Calculated properties

Nb$_4$CN$_3$ (#221) / r2SCAN meta-GGA / volume 11 Å³/atom